DFT results

At the HSE level, a Co substitutional on Al in alpha-Al2O3 (space group R-3c) (charge -1, spin 3/2, about C3 symmetry, nucleus: O with 3 Al at 1.81 to 1.92 Å and 1 Co at 1.97 Å, 1.97 Å from the atom with the most spin, mean of 3 alike) shows a p-orbital spin population in the atom's PAW sphere of 0.035 electrons.